DFT results

When the initial uptake of (2,4-dimethylpentadienyl)(ethylcyclopentadienyl)ruthenium after the inhibitor ethanol (100 Pa; a layer with a one-molecule gap in each cell wherever it stays) on bare TiN(100) versus amorphous Si3N4 with 4.3 NH2 and 4.3 NH per nm² (precursor at 10 Pa) is calculated with transition-state theory on r2SCAN+rVV10 (no better than guessing on published processes) (remark: this method missed its lab check on sticking probabilities; first steps on ideal surfaces, not a film's selectivity; one patch of a glass that a learned potential made; the slab has a lower form; this approach missed its lab check on selectivity; uptake on Si3N4 is rough; uptake on TiN(100) is rough), the log10 of the uptake rate on TiN(100) over that on Si3N4 (250 °C) is -23.8 and the log10 of the uptake rate on TiN(100) over that on Si3N4 (350 °C) is -21.0.